{"compound": "SrAgAs", "space_group": "P63/mmc", "system": "(10-12) surface", "method": "r2SCAN+rVV10", "valence band maximum below the vacuum level [eV]": 3.39}
{"compound": "CsTaAs2", "space_group": "I-42d, #122", "system": "(100) surface plane", "method": "r2SCAN", "valence band maximum below the vacuum level [eV]": 3.71}
{"compound": "K3VO4", "space_group": "Pnma, #62", "system": "(011) surface plane", "method": "r2SCAN+rVV10", "valence band maximum below the vacuum level [eV]": 4.65}
{"compound": "alpha-PbO", "system": "(001) surface plane", "method": "r2SCAN+rVV10", "valence band maximum below the vacuum level [eV]": 4.41}
{"compound": "CsFeF6", "space_group": "R-3, #148", "system": "(11-20) surface plane", "method": "r2SCAN+U", "valence band maximum below the vacuum level [eV]": 9.51}
{"compound": "Sn2Sb", "space_group": "R-3m", "system": "(0001) surface", "method": "r2SCAN+rVV10", "valence band maximum below the vacuum level [eV]": 5.00}
{"compound": "SrAl2GeO6", "space_group": "P2_1/c, #14", "system": "(110) surface plane", "method": "r2SCAN", "valence band maximum below the vacuum level [eV]": 7.10}
{"compound": "MgCdS2", "space_group": "R3m", "system": "(11-20) surface", "method": "r2SCAN+rVV10", "valence band maximum below the vacuum level [eV]": 6.38}
{"compound": "BaYAlTiO6", "space_group": "Pc", "system": "(010) surface", "method": "r2SCAN", "valence band maximum below the vacuum level [eV]": 5.67}
{"compound": "Zn2Pt3O8", "space_group": "C2/m, #12", "system": "(100) surface plane", "method": "r2SCAN", "valence band maximum below the vacuum level [eV]": 6.24}
{"compound": "IrSbS3", "space_group": "Pnma, #62", "system": "(001) surface plane", "method": "r2SCAN", "valence band maximum below the vacuum level [eV]": 4.92}
{"compound": "AlHTe", "space_group": "Pbca", "system": "(001) surface", "method": "r2SCAN+rVV10", "valence band maximum below the vacuum level [eV]": 6.21}